{"compound": "clean Si(001)-2×1", "system": "band of the Si-H stretch of SiH3 bonded to Si (mixed with the symmetric Si-H stretch of SiH2 bonded to Ge and Si; 3 modes per cell) at the reacting site after the step Si2H6(g) → Si2H5* + H* (at neighbouring atoms of two dimers in one row (bare Si and bare Ge)), 2.4 nm² cell", "method": "r2SCAN+rVV10", "remark": "the product may have lower forms", "mean harmonic wavenumber weighted by IR intensity [1/cm]": 2212, "anharmonic wavenumber ν̃_anh (Morse approximation) [1/cm]": 2134, "harmonic vibrational frequency upon H-to-D isotopic substitution [1/cm]": 1593}
{"compound": "α-cristobalite SiO2(101) with 4.9 single silanols per nm²", "system": "loss peak (mostly the Si-O stretch of O bonded to two Si) in the infrared difference spectrum (after less before, reacting groups only, field normal to the surface, 20 cm-1 line width) of the step O-SiH3* + H2O → O-SiH2(OH)* + H2 (earlier: SiH3(NiPr2) binds at O-H and loses NiPr2 as HNiPr2), 1.6 nm² cell", "method": "r2SCAN+rVV10", "remark": "such values missed their lab check in r2SCAN+rVV10; the product may have lower forms", "harm. freq. [1/cm]": 1158}
{"compound": "β-Si3N4(0001) with 6.0 NH2 and 6.0 NH per nm²", "system": "band of the N-H stretch of hydrogen-bonded NH bonded to two Si (one mode per cell) at the reacting site after the step N-H* + SiH3(NiPr2) → N-SiH3* + HNiPr2, 1.5 nm² cell", "method": "rev-vdW-DF2", "remark": "such values missed their lab check in r2SCAN+rVV10; the product may have lower forms", "harm. freq. [1/cm]": 3272}